| Crystal | Symmetry | Method | Density (RPA) [g/cm^3] | measured |
|---|---|---|---|---|
| Mg5O4(OH)2 | P-3m1 | derived from the RPA on the volume (on r2SCAN's orbitals) | 3.171 | - |
| Ni | Fm-3m | derived from the RPA on the volume (on r2SCAN's orbitals) | 8.92 | density = 8.9 g/cm³ (fibre) |
| HfCuGeAs | P4/nmm | derived from the RPA on the volume (on r2SCAN's orbitals) | 9.94 | - |
| InAlO3 | P63/mmc | derived from the RPA on the volume (on r2SCAN's orbitals) | 5.77 | - |
| Na2MgGeO4 | Pc | derived from the RPA on the volume (on PBEsol's orbitals) | 3.204 | - |
| NaMgBO3 | C2/c | derived from the RPA on the volume (on PBEsol's orbitals) | 2.941 | - |
| Cs2ZrSe3 | Cmcm | derived from the RPA on the volume (on r2SCAN's orbitals) | 4.47 | - |
| GaAsO4·H2O | P-1 | derived from the RPA on the volume (on r2SCAN's orbitals) | 4.408 | - |